Calculated properties

According to DD-r²SCAN, a titanium substitutional on zinc (Ti_{Zn}) in cubic ZnSe (energetically preferred configuration in each charge state) (remark: not checked against measurements) has a relaxation volume at charge +2, Fermi level at the top of the valence band of 14.4 Å³, a relaxation volume of the defect with charge +2, electron chemical potential at the CBM of 36.8 Å³, a biaxial strain coefficient of the formation energy ((001) plane, tensile strain positive) in charge state +2, Fermi energy at the valence-band maximum of -49 meV/% and a first derivative of the defect formation energy with respect to tensile strain, [110] uniaxial stress, q = +2, Fermi level pinned at the top of the valence band of -25 meV/%. At the r²SCAN level, Ca on Al's site next to N on O's site in α-Al2O3 (R-3c) (in its lowest form at each charge) (remark: the pair may not be bound; not checked against measurements) shows a relaxation volume at charge -2, Fermi level at the top of the valence band of 16.9 Å³, a relaxation volume of the defect with charge -2, electron chemical potential at the CBM of 1.0 Å³, a biaxial strain coefficient of the formation energy ((001) plane, tensile strain positive) in charge state -2, Fermi energy at the valence-band maximum of -677 meV/%, a dE_f/dε for uniaxial stress ∥ [100] (ε > 0 in tension, q = -2, EF = E_VBM, min. over orientations) of -242 meV/% and a max ∂E_form/∂ε for [100] uniaxial stress, tension positive, maximum taken over orientations, charge state q = -2, εF = VBM of -235 meV/%. At the PBEsol level, the vacancy–indium complex (Va_{Zn}–In_{Zn}) in zinc-blende ZnS (F-43m, No. 216) (in the lowest-energy configuration along its migration path) (remark: a rival form or path lies close; not checked against measurements) shows a relaxation volume at charge -1, Fermi level at the top of the valence band of -1.3 Å³ and a relaxation volume of the defect with charge -1, electron chemical potential at the CBM of -10.1 Å³. According to HSE06, the hydrogen–calcium complex (H_{i}–Ca_{Ga}) in α-GaN (energetically preferred configuration in each charge state) (remark: not checked against measurements) has a defect relaxation volume for q = 0 of 13.0 Å³, a strain derivative of the formation energy in charge state 0 under tensile biaxial strain in the (001) plane of -275 meV/%, a strain derivative of the defect formation energy for uniaxial stress along [100] (tensile strain positive), charge state 0, minimum over defect orientations of -101 meV/% and a dE_f/dε for uniaxial stress ∥ [100] (ε > 0 in tension, q = 0, max. over orientations) of -89 meV/%. At the r²SCAN level, carbon at an interstitial site (C_{i}) in zinc-blende GaAs (energetically preferred configuration in each charge state) shows a relaxation volume at charge +1, Fermi level at the top of the valence band of 15.5 Å³, a relaxation volume of the defect with charge +1, electron chemical potential at the CBM of 33.2 Å³, a minimum dE_f/dε over defect orientations for biaxial tensile strain in the (001) plane, q = +1, EF at the VBM of -159 meV/%, a max. slope of formation energy vs. (001) biaxial tensile strain across orientational variants of the defect, q = +1, EF = VBM of 77 meV/%, a dE_f/dε for uniaxial stress ∥ [110] (ε > 0 in tension, q = +1, EF = E_VBM, min. over orientations) of -78 meV/% and a max ∂E_form/∂ε for [110] uniaxial stress, tension positive, maximum taken over orientations, charge state q = +1, εF = VBM of 87 meV/%. According to r²SCAN, the vacancy–sulfur complex (Va_{In}–S_{P}) in ZB InP (energetically preferred configuration in each charge state) has a relaxation volume at charge -2, Fermi level at the top of the valence band of -19.3 Å³, a relaxation volume of the defect with charge -2, electron chemical potential at the CBM of -46.6 Å³, a biaxial strain coefficient of the formation energy ((001) plane, tensile strain positive) in charge state -2, Fermi energy at the valence-band maximum of 75 meV/%, a dE_f/dε for uniaxial stress ∥ [110] (ε > 0 in tension, q = -2, EF = E_VBM, min. over orientations) of 33 meV/% and a max ∂E_form/∂ε for [110] uniaxial stress, tension positive, maximum taken over orientations, charge state q = -2, εF = VBM of 41 meV/%. According to DD-r²SCAN, vanadium (V, which isn't a vacancy) on Hf's site in HfSiO4 (I41/amd) (in its lowest form at each charge) (remark: not checked against measurements) has a relaxation volume at charge -2, Fermi level at the top of the valence band of 5.4 Å³ and a relaxation volume of the defect with charge -2, electron chemical potential at the CBM of -2.4 Å³. At the r²SCAN level, the zinc–silicon complex (Zn_{Ga}–Si_{Ga}) in β-Ga2O3 (C2/m, No. 12) (energetically preferred configuration in each charge state) (remark: not checked against measurements) shows a relaxation volume at charge +1, Fermi level at the top of the valence band of -1.6 Å³ and a relaxation volume of the defect with charge +1, electron chemical potential at the CBM of 5.6 Å³.